Within ωB97M-V/SMD//B3LYP-D4, the first intermediate on the reaction profile for Si-Ge bond breaking in water with HF as the etchant (SiGe represented by the Si(GeH3)(OH)2-GeH3 cluster) (4 further explicit waters, etchant at 1 mol/L, associative path; at this point: adduct) is found to have a Si-Ge Wiberg bond order (bond to the leaving group) of 0.89, an intrinsic atomic orbital charge on the central Si of 1.19 e, an intrinsic atomic orbital charge on the leaving Ge of 0.14 e and a Si-F Wiberg bond order (new bond) of 0.38.

the intermediate in the aqueous cleavage of the Si-Ge bond of Si(OH)F2-GeH3 (a cluster model of SiGe) by HF (3 further explicit waters, etchant at 1 mol/L, associative path; at this point: adduct) was studied in ωB97M-V/SMD//B3LYP-D4, where its Si-Ge Wiberg bond order (bond to the leaving group) equals 0.87, its intrinsic atomic orbital charge on the central Si equals 1.69 e and its intrinsic atomic orbital charge on the leaving Ge equals 0.12 e.